With r2SCAN+rVV10, we obtain for Fm-3m Ni(110) on F-43m TmNiSb(110) (remark: this method failed a lab check: work of separation) an interface separation energy of 3.21 J/m².